DFT results

Crystal & System & Method & Remark & ΔE$_{vac}$ vs. the unmodified surface (referenced to the potential deep in the slab) [eV] \\
\hline
structurally rearranged OH-functionalized amorphous InGaZnO$_4$ that has adsorbed 6.9 HCl molecules per square nanometer & cell area 1.16 nm² & r²SCAN+rVV10 & a rebuilt layer, which a real surface needn't reach; one patch of a glass that a learned potential made & 2.00 \\